Calculated properties

DFT-PBEsol gives randomly placed Hf vacancies in HfAl (Cmcm) (6.2 per 100 lattice sites, or 12% of the Hf sites) a r.m.s. atomic displacement √⟨u²⟩ relative to the lattice sites of 0.16 angstrom and a largest principal strain against the perfect crystal at equal volume (in any cell, uncertain by up to 2 points) of 0.8 %.

DFT-PBEsol gives randomly distributed Ta vacancies in ditantalum nitride (#164) (6.1 per 100 lattice sites, or 9% of the Ta sites) a r.m.s. atomic displacement √⟨u²⟩ relative to the lattice sites of 0.07 angstrom and a largest principal strain against the perfect crystal at equal volume (in any cell, uncertain by up to 2 points) of 0.9 %.